Calculated properties

amorphous phase of CaMgSi2O6, reaction Si-O + NH3 → Si-NH2 + H-O of one molecule with one Si-O bond, at one 1.68 Å bond picked as typical, with the attacked Si bonded to 4 O, and the leaving O to 2 Si and 1 Mg at angles of 96° and 126° to the bond
functional: r2SCAN+rVV10
remark: barely checked against measurements; a learned potential made the glass; other bonds change too; probably about 0.2 eV too low, to judge by coupled cluster on molecules; the search is unsure in glasses with a metal; includes the molecule's move from another atom, where it may react more easily
Ea (from the molecule's lowest state next to the bond): 0.96 eV

AlH(CH3) on Al-terminated Al3Ti(110) with 15.0 F atoms per nm² preadsorbed, 1.4 nm² cell
functional: optB88-vdW//rev-vdW-DF2
remark: the same calculation in rev-vdW-DF2 missed its lab check on clean surfaces; the surface itself rearranges; the layer has a lower arrangement that the search missed; may include a further rebuilding of the surface; it binds differently on the clean surface
shift in adsorption energy vs. the clean surface (positive if weaker): -0.21 eV

In2O3 (amorphous), In atom (bonded to 5 O at 2.05 to 2.39 Å), defect-free, quenched sample 6
functional: r2SCAN with semicore states
remark: such values missed their lab check, which had only other elements; a learned potential made the glass
¹¹⁵In nuclear quadrupole coupling constant (C_Q): -325 MHz

the aqueous equilibrium [CrO2(OH)2] + C3H4O4 ⇌ [CrO2(C3H3O4)(OH)(H2O)], ligand, in any protonation state: malonate
functional: PBE0-D3(BJ)/SMD//B3LYP-D4 with 12 explicit outer waters
remark: not checked against measurements, and ωB97M-V/SMD's mean absolute error on binding constants is 2.5 log units; a species often fell apart among outer waters; a species may have a lower form
logarithmic equilibrium constant log K at 25 °C: -9.3

Ru at the coincidence interface of Mo(110) with Ru(0001), one solute atom per 1.05 nm², matched at 15:16 surface cells, rotated by 24.7°, Ru strained by 3% and 0.9%
functional: RPBE
remark: not checked against measurements; an idealized interface, with no sites tried inside the Ru
lowest segregation energy, referenced to a substitutional site in bulk Mo (negative values favour segregation): -0.40 eV

clean (0001) surface of β-Si3N4, surface Si atom (bonded to 3 N, and to F of the adsorbate; 0.2 Å below the adsorbate-free surface's top heavy atom; one of 2 alike) beside reacted F2 (split into 2 × F (on Si)), coverage 0.67 per nm²
functional: r2SCAN+rVV10
remark: the surface is metastable, as it has a lower form; other products may be lower
shortest Si–N bond length: 1.68 Å
distance from Si to its farthest bonded N neighbor: 1.77 Å
distance from surface Si to the bonded F atom of the adsorbate: 1.57 Å

gaseous As(NMe2)3, name: tris(dimethylamino)arsine
functional: binary-encounter-Bethe (BEB) theory on Hartree-Fock orbitals with an ωB97M-V threshold
remark: not checked against measurements
total electron ionization cross section at 8 eV: 0.0645 Å²

monoclinic ZrO2 (#14), complex formed by a silicon atom occupying a zirconium lattice site and the oxygen self-interstitial, charge -1, spin 1/2, about C1 symmetry, nucleus: Si with 4 O at 1.63 to 1.65 Å, part of the defect, 1.63 Å from the atom with the most spin
functional: DFT-HSE06
remark: this charge is never the stable one
Voronoi spin population of the atom: 0.011 electrons
integrated s spin density inside the atomic PAW sphere: -0.001 electrons
integrated p spin density inside the atomic PAW sphere: 0.001 electrons
integrated d spin density inside the atomic PAW sphere: 0.007 electrons

AuAl2 (#225), free-standing [110] nanowire (d = 1.49 nm), 41 atoms per repeat, as Al27Au14, 300 K, current along the wire
functional: PBEsol on rescaled r2SCAN geometries
remark: not checked against measurements; partly reconstructed from the ideal cut
G_ball: 11.0 G₀
ballistic conductance per unit cross-sectional area: 0.491 ×10¹⁵ S/m²
ratio of ballistic conductance per cross-sectional area to that of the bulk: 0.685
(σ/τ)/(σ/τ)_bulk at equal constant τ: 0.485

amorphous ternary oxide containing indium and gallium in a mole ratio of 2 to 1, In atom (bonded to 6 O; 3.41 Å from the defect) at an O vacancy holding one H (charge -1; as H on metal; the missing O was bonded to 2 In and 1 Ga; nearest metals Ga at 1.5 Å, In at 2.0 Å, In at 2.6 Å, In at 3.2 Å and Ga at 3.2 Å)
functional: DFT-r2SCAN
remark: such values missed their lab check, which had only other elements; a learned potential made the glass; it may ionize in a larger cell; metals trap two of the electrons, and in HSE06 such forms are almost never as stable as charge +1; the sign means little, as η is near 1
¹¹⁵In nuclear quadrupole coupling constant (C_Q): -187 MHz
ηQ: 0.90

H-terminated InN(0001) apart from the reaction site, reaction H2O(g) + Cl* → OH* + HCl(g) (exchange with a surface group; the molecule's H atom bonds to the surface group's Cl atom, and the rest of the molecule stays on the surface) at a surface In atom, H on three top atoms in four, a neighbouring In bears H, 1.30 nm² cell
functional: RPBE//r2SCAN+rVV10
remark: not checked against measurements; no saddle was found
activation energy with respect to the adsorbed reactant: 1.50 eV

isolated Mn adatom at the A step of stepped Au(111) (square microfacet)
functional: transition-state theory on PBEsol with r2SCAN+rVV10's prefactor
remark: the same calculation in r2SCAN+rVV10 missed its lab check on barriers
k_hop,down per path (T = 25 °C): 370000 s⁻¹
k_hop,down per path (T = 100 °C): 8.5e+06 s⁻¹
k_hop,down per path (T = 250 °C): 3.1e+08 s⁻¹
k_hop,down per path (T = 400 °C): 2.2e+09 s⁻¹

α-Ti (P63/mmc), Pd migration by the vacancy mechanism, path: the lowest for long-range travel within one plane, on Ti's site, paired with a vacancy of Ti
functional: RPBE
remark: a rival form or path lies close; the same calculation in PBEsol missed its lab check
activation volume for migration (positive when the barrier increases with pressure): 1.9 Å³
rate of change of the diffusion barrier with equibiaxial tensile strain in the (001) plane: -17 meV/%
min. dE_m/dε over orientations (uniaxial stress ∥ [100], tensile ε > 0): -29 meV/%
largest (most positive) strain coefficient of the migration energy among orientations, under uniaxial tension along [100]: 43 meV/%

Langmuir–Hinshelwood step Al(CH3)3* + MoO2I2* → Al(CH3)3I* + MoO2I* on Mo(111)
functional: harmonic transition-state theory on r2SCAN+rVV10//rev-vdW-DF2
remark: the same calculation in rev-vdW-DF2 missed its lab check on barriers; a bond is so stretched that an adsorbate may be little more than its pieces; the barrier may be far too high, as the path may not begin at the reactant's lowest pose; only an estimate, as no saddle converged; further bonds break past the saddle
base-10 logarithm of the per-site forward rate constant in s⁻¹ at 200 °C and unit coverages: -24.2
base-10 logarithm of the per-site forward rate constant in s⁻¹ at 300 °C and unit coverages: -17.8
base-10 logarithm of the per-site forward rate constant in s⁻¹ at 400 °C and unit coverages: -13.3

SiCl(ads) on (Co,Si)-terminated CoSi(100) (Si precoverage = 13.7 atoms/nm²), 1.17 nm² cell
functional: rev-vdW-DF2
remark: this method missed its lab check on clean surfaces; the surface itself rearranges
formation energy referenced to gas-phase SiH4, HCl and H2: -1.49 eV
shift in adsorption energy vs. the clean surface (positive if weaker): 0.03 eV

clean monoclinic HfO2(001) surface, surface Hf atom (bonded to 5 O and H, and to C of the adsorbate; 0.8 Å below the adsorbate-free surface's top heavy atom) beside intact adsorbed ZnEt2, coverage 0.95 per nm²
functional: HSE06 ΔSCF on r2SCAN+rVV10 geometries
remark: its lab check passed, but had no case like this; the surface is metastable, as it has a lower form; its calibration, in a metal, may not carry over; less sure for a transition metal in a compound
Hf 4f7/2 binding energy (referenced to the vacuum level of the adsorbate-free surface, calibrated to one measured line): 22.37 eV